First-principles data

Ir(111)-(2×2) with 0.25 ML of O in fcc sites, surface Ir atom (bonded to 9 Ir, and to O of the adsorbate; 1.2 Å below the adsorbate-free surface's top heavy atom) beside reacted H2O2 (split into 2 × OH (on Ir)), adsorbed at an areal density of 0.98/nm²; PBEsol ΔSCF on r²SCAN+rVV10 geometries (remark: other products may be lower); Ir 4f7/2 binding energy (referenced to the Fermi level, calibrated to one measured line) 60.68 eV; Ir 4f7/2 core-level shift with respect to the substrate line -0.13 eV